Computed values

At the HSE level, Li2Ti3O7 (P21/m) shows a computed band gap of 4.9 eV.